Calculations on PdPtNi₄B₂ in Amm2 with r2SCAN meta-GGA yield a longest distance from Ni to its first shell of neighbours of 2.041 Å.
Calculations on Hf₃SnSi in Cmmm with PET-OMat-S (machine-learned potential) yield an energy of formation of -0.5 eV/atom.